trigonal SnGe2Se3 (11-20) (P3m1, #156), 6.0-Å-thick slab by AM05 -> electron affinity 4.02 eV
CdSe, (10-10)-oriented film, roughly 8 angstroms thick by rVV10 -> electron affinity 4.62 eV
rhombohedral GeSb2Se2Te2 (R3m, #160), two-dimensional crystal, thickness 1 layer by LDA (remark: doubtful) -> electron affinity 5.06 eV
rhombohedral ZnCdSSe (11-20) (R3m, #160), 8.1-Å-thick slab by PBE0@PBE -> electron affinity 3.46 eV